At the r2SCAN meta-GGA level, trigonal Cs1 F2 K2 Na1 O6 V2 [P-3m1, No. 164] shows a hole self-trapping energy of 0.66 eV and an energy of the self-trapped hole level above the valence band maximum of 1.60 eV.
At the r2SCAN meta-GGA level, cubic lead molybdate [P2<sub>1</sub>3, No. 198] shows a hole self-trapping energy of 0.63 eV and an energy of the self-trapped hole level above the valence band maximum of 1.94 eV.
At the r2SCAN meta-GGA level, orthorhombic Cd1 Cl4 Li2 [Cmmm, No. 65] shows a hole self-trapping energy of 0.71 eV and an energy of the self-trapped hole level above the valence band maximum of 2.55 eV.
At the r2SCAN+rVV10 level, cubic perovskite cesium magnesium chloride [Pm-3m, No. 221] shows a hole self-trapping energy of 0.70 eV and an energy of the self-trapped hole level above the valence band maximum of 2.44 eV.
At the r2SCAN meta-GGA level, CsRbF2 [P4/mmm] shows a hole self-trapping energy of 0.93 eV and an energy of the self-trapped hole level above the valence band maximum of 4.10 eV.
According to r2SCAN meta-GGA, K2WO4 [C2/m] has a hole self-trapping energy of 0.68 eV and an energy of the self-trapped hole level above the valence band maximum of 2.22 eV.
At the r2SCAN meta-GGA level, rhombohedral calcium magnesium oxide [R-3m, No. 166] shows a hole self-trapping energy of 0.35 eV and an energy of the self-trapped hole level above the valence band maximum of 1.36 eV.
According to r2SCAN meta-GGA, cubic SrTiO3 [Pm-3m] has a hole self-trapping energy of 0.16 eV and an energy of the self-trapped hole level above the valence band maximum of 0.99 eV.
According to r2SCAN meta-GGA, tetragonal Br1 Cl4 Na5 [I4/mmm, No. 139] has a hole self-trapping energy of 0.83 eV and an energy of the self-trapped hole level above the valence band maximum of 2.68 eV.
According to r2SCAN+rVV10, tetragonal Cl1 I1 O2 Y2 [P4mm, No. 99] has a hole self-trapping energy of 0.31 eV and an energy of the self-trapped hole level above the valence band maximum of 1.14 eV.
At the r2SCAN+rVV10 level, CsYO2 [P63/mmc] shows a hole self-trapping energy of 0.32 eV and an energy of the self-trapped hole level above the valence band maximum of 1.20 eV.
At the r2SCAN meta-GGA level, h-BN-type magnesium oxide shows a hole self-trapping energy of 0.36 eV and an energy of the self-trapped hole level above the valence band maximum of 1.39 eV.
According to r2SCAN meta-GGA, tetragonal B1 Na1 O4 Si1 [I-4, No. 82] has a hole self-trapping energy of 1.13 eV and an energy of the self-trapped hole level above the valence band maximum of 2.67 eV.
According to r2SCAN meta-GGA, rhombohedral barium carbonate [R3m, No. 160] has a hole self-trapping energy of 0.73 eV and an energy of the self-trapped hole level above the valence band maximum of 1.84 eV.
According to r2SCAN+rVV10, double perovskite cesium sodium scandium chloride has a hole self-trapping energy of 0.80 eV and an energy of the self-trapped hole level above the valence band maximum of 2.47 eV.
At the r2SCAN+rVV10 level, monoclinic F4 Ga1 Tl1 [C2/c, No. 15] shows a hole self-trapping energy of 0.99 eV, an energy of the self-trapped hole level above the valence band maximum of 2.44 eV and a hole polaron hopping barrier of 0.17 eV.
According to r2SCAN meta-GGA, cubic Cs2 F6 Li1 Y1 [Fm-3m, No. 225] has a hole self-trapping energy of 1.74 eV and an energy of the self-trapped hole level above the valence band maximum of 4.70 eV.
According to r2SCAN+rVV10, trigonal Ba1 F4 La2 O2 [P-3m1, No. 164] has a hole self-trapping energy of 0.71 eV, an energy of the self-trapped hole level above the valence band maximum of 2.25 eV and a hole polaron hopping barrier of 0.14 eV.
At the r2SCAN meta-GGA level, rhombohedral O6 Sr2 Ta1 Tl1 [R3, No. 146] shows a hole self-trapping energy of 0.55 eV and an energy of the self-trapped hole level above the valence band maximum of 1.66 eV.
At the r2SCAN meta-GGA level, CsAuF6 [P3m1] shows a hole self-trapping energy of 0.75 eV and an energy of the self-trapped hole level above the valence band maximum of 1.88 eV.
At the r2SCAN+rVV10 level, Cs2NaBiCl6 [P-3m1] shows a hole self-trapping energy of 0.58 eV and an energy of the self-trapped hole level above the valence band maximum of 1.42 eV.
According to r2SCAN meta-GGA, rhombohedral K1 Na1 O4 Sc2 [R-3m, No. 166] has a hole self-trapping energy of 0.41 eV and an energy of the self-trapped hole level above the valence band maximum of 1.40 eV.
At the r2SCAN+rVV10 level, rhombohedral Ca1 O2 Sr1 [R-3m, No. 166] shows a hole self-trapping energy of 0.30 eV and an energy of the self-trapped hole level above the valence band maximum of 1.09 eV.
According to r2SCAN meta-GGA, perovskite potassium magnesium fluoride [Pm-3m, No. 221] has a hole self-trapping energy of 1.33 eV and an energy of the self-trapped hole level above the valence band maximum of 4.05 eV.
At the r2SCAN+rVV10 level, tetragonal potassium pentafluorotellurate [P4/nmm, No. 129] shows a hole self-trapping energy of 1.40 eV and an energy of the self-trapped hole level above the valence band maximum of 4.31 eV.
At the r2SCAN+rVV10 level, trigonal Ca1 Cl6 Mg1 Rb2 [P-3m1, No. 164] shows a hole self-trapping energy of 0.94 eV and an energy of the self-trapped hole level above the valence band maximum of 2.80 eV.
At the r2SCAN+rVV10 level, KCl3 [Pnnm] shows a hole self-trapping energy of 0.79 eV, an energy of the self-trapped hole level above the valence band maximum of 2.45 eV and a hole polaron hopping barrier of 0.07 eV.
According to r2SCAN+rVV10, Rb2CF6 [P-421m] has a hole self-trapping energy of 0.96 eV and an energy of the self-trapped hole level above the valence band maximum of 2.23 eV.
At the r2SCAN+rVV10 level, SrCa2(O2)3 [C2/c] shows a hole self-trapping energy of 0.95 eV and an energy of the self-trapped hole level above the valence band maximum of 2.28 eV.
According to r2SCAN meta-GGA, tetragonal Ge1 O4 Si1 [I4<sub>1</sub>md, No. 109] has a hole self-trapping energy of 0.06 eV and an energy of the self-trapped hole level above the valence band maximum of 0.91 eV.
At the r2SCAN+rVV10 level, orthorhombic Bi1 Ca1 Cl1 O2 [Cmcm, No. 63] shows a hole self-trapping energy of 0.35 eV and an energy of the self-trapped hole level above the valence band maximum of 1.14 eV.
According to r2SCAN+rVV10, rhombohedral magnesium hexafluoroantimonate [R-3, No. 148] has a hole self-trapping energy of 1.45 eV and an energy of the self-trapped hole level above the valence band maximum of 3.47 eV.